## indium zinc oxide (amorphous, 1 In per 1 Zn), metal with a share of the trapped electrons at interstitial H (charge -1; with two electrons trapped on metals)
r²SCAN results
remark: such values missed their lab check, which had only other elements; a learned potential made the glass; most sites may ionize in a larger cell; some sites aren't minima in HSE06; most sites include a lasting rearrangement of the glass; most sites are probably less stable than at charge +1
size of the quadrupole coupling C_Q of ¹¹⁵In (mean over the 7 sites where it's bonded to 5 O): 235 MHz